Calculated properties

Compound & Symmetry & System & Theory & Mean density of states in a window of roughly ±0.4 eV centred on E$_F$ [states/eV per atom] \\
\hline
Cu$_4$GaPd$_7$ & #164 & - & HSE06 & 0.280 \\
Cu$_2$In$_2$NiPdZr$_2$ & #115 & - & HSE06 & 0.307 \\
Hf$_3$Pd$_2$Zr & #99 & neutral antisite zirconium on the hafnium sublattice (Zr$_\text{Hf}$) (next to 5 Hf, 4 Pd and 4 Zr), 24-site supercell & LAK & 0.622 \\
BRh$_6$Sc$_2$ & #225 & neutral boron self-interstitial (B$_\text{i}$), 36-site supercell & r2SCAN & 0.645 \\